Task: estimate the DFT (PBE) result for LaFeO4 (Cmc21).
Answer: density 5.93 g/cm^3, signed distance to the hull of all other phases (positive above) 42 meV atom⁻¹ and atomisation energy per atom 5.69 eV per atom

Task: estimate the r2SCAN meta-GGA result for K2Co2W2O9 (I4/mmm).
Answer: density 6.19 g/cm^3, signed distance to the hull of all other phases (positive above) 130 meV atom⁻¹, atomisation energy per atom 5.46 eV per atom and electronic density of states at the Fermi level N(EF) 0.12 per eV per atom

Task: estimate the r2SCAN+U result for spinel mercury chromite.
Answer: density 7.44 g/cm^3 and signed distance to the hull of all other phases (positive above) 5 meV atom⁻¹
In the lab, it shows a density of 7540 kg/m³ (cubic F).

Task: estimate the rev-vdW-DF2 result for gamma-gallium monoselenide.
Answer: density 4.93 g/cm^3 and signed distance to the hull of all other phases (positive above) -68 meV atom⁻¹
In experiments on GaSe (hexagonal), the density is 5.03 g/cm³ (300 K).

Task: estimate the DFT (PBE) result for AgFe2AsO6 (C2).
Answer: density 3.93 g/cm^3, signed distance to the hull of all other phases (positive above) 36 meV atom⁻¹ and atomisation energy per atom 4.45 eV per atom

Task: estimate the r2SCAN+rVV10 result for NiSO4 (Cmcm).
Answer: density 4.10 g/cm^3 and atomisation energy per atom 4.69 eV per atom
As measured, it has a density of 4.01 g/cm³ (orthorhombic, 298 K).

Q: What does DFT (PBE) give for orthorhombic CaTiO3 (Pnma)?
A: The density is 3.96 g/cm^3, the signed distance to the hull of all other phases (positive above) is -17 meV atom⁻¹ and the atomisation energy per atom is 6.45 eV per atom.
When it is measured, the density is 4.01 g/cm³ (perovskite, from specific gravity).

Task: estimate the r2SCAN meta-GGA result for Tl3MnFeS4 (P1).
Answer: density 5.86 g/cm^3 and atomisation energy per atom 3.52 eV per atom

Task: estimate the r2SCAN+rVV10 result for CsBr2F (Pmmm).
Answer: density 3.64 g/cm^3, signed distance to the hull of all other phases (positive above) 52 meV atom⁻¹ and atomisation energy per atom 2.62 eV per atom

Task: estimate the r2SCAN meta-GGA result for CoAlH6 (R-3).
Answer: density 2.79 g/cm^3, signed distance to the hull of all other phases (positive above) 201 meV atom⁻¹ and atomisation energy per atom 2.72 eV per atom

Q: What does DFT (PBE) give for L12 NbRh3?
A: The density is 11.32 g/cm^3, the signed distance to the hull of all other phases (positive above) is 7 meV atom⁻¹, the atomisation energy per atom is 6.58 eV per atom and the electronic density of states at the Fermi level N(EF) is 0.56 per eV per atom.

Task: estimate the rev-vdW-DF2 result for TlLuHgSe3 (Cmcm).
Answer: density 8.31 g/cm^3 and signed distance to the hull of all other phases (positive above) 50 meV atom⁻¹

Q: What does r2SCAN meta-GGA give for LiBe5H11 (P21/c)?
A: The density is 0.77 g/cm^3 and the signed distance to the hull of all other phases (positive above) is 14 meV atom⁻¹.

Task: estimate the DFT (PBE) result for Y2CoAu (Fm-3m).
Answer: density 8.42 g/cm^3, signed distance to the hull of all other phases (positive above) 107 meV atom⁻¹, atomisation energy per atom 4.56 eV per atom and electronic density of states at the Fermi level N(EF) 0.71 per eV per atom

Task: estimate the r2SCAN meta-GGA result for NbNi4As2 (P42/mnm).
Answer: density 8.93 g/cm^3, signed distance to the hull of all other phases (positive above) 23 meV atom⁻¹, atomisation energy per atom 4.74 eV per atom and electronic density of states at the Fermi level N(EF) 0.74 per eV per atom

Task: estimate the r2SCAN+D4 result for NbTeBr3 (P2/c).
Answer: density 5.00 g/cm^3 and signed distance to the hull of all other phases (positive above) -8 meV atom⁻¹

Task: estimate the r2SCAN+rVV10 result for CaPtSb (Pnma).
Answer: density 8.97 g/cm^3, signed distance to the hull of all other phases (positive above) -80 meV atom⁻¹, atomisation energy per atom 4.79 eV per atom and electronic density of states at the Fermi level N(EF) 0.42 per eV per atom

Task: estimate the r2SCAN meta-GGA result for Pt6Ga2Al7 (R-3).
Answer: density 10.35 g/cm^3, signed distance to the hull of all other phases (positive above) 11 meV atom⁻¹, atomisation energy per atom 5.31 eV per atom and electronic density of states at the Fermi level N(EF) 0.17 per eV per atom

Q: What does r2SCAN meta-GGA give for MgOsGe2 (Immm)?
A: The density is 8.33 g/cm^3, the signed distance to the hull of all other phases (positive above) is 203 meV atom⁻¹, the atomisation energy per atom is 4.36 eV per atom and the electronic density of states at the Fermi level N(EF) is 0.47 per eV per atom.

Task: estimate the r2SCAN meta-GGA result for UAu4Al4 (I4/mmm).
Answer: density 11.28 g/cm^3, signed distance to the hull of all other phases (positive above) 31 meV atom⁻¹, atomisation energy per atom 4.18 eV per atom and electronic density of states at the Fermi level N(EF) 0.36 per eV per atom

Task: estimate the r2SCAN meta-GGA result for BaHgO2 (P-6m2).
Answer: density 6.56 g/cm^3, signed distance to the hull of all other phases (positive above) 25 meV atom⁻¹ and atomisation energy per atom 3.80 eV per atom

Task: estimate the r2SCAN+rVV10 result for LuWN3 (Pmn21) (no spin).
Answer: density 11.48 g/cm^3 and atomisation energy per atom 6.71 eV per atom

Q: What does r2SCAN meta-GGA give for ScVFe4Si4 (Pmc21)?
A: The density is 5.69 g/cm^3, the signed distance to the hull of all other phases (positive above) is 30 meV atom⁻¹, the atomisation energy per atom is 5.04 eV per atom and the electronic density of states at the Fermi level N(EF) is 0.33 per eV per atom.

Task: estimate the r2SCAN meta-GGA result for MnNiSi (Pnma).
Answer: density 6.55 g/cm^3, signed distance to the hull of all other phases (positive above) -73 meV atom⁻¹, atomisation energy per atom 4.71 eV per atom and electronic density of states at the Fermi level N(EF) 0.24 per eV per atom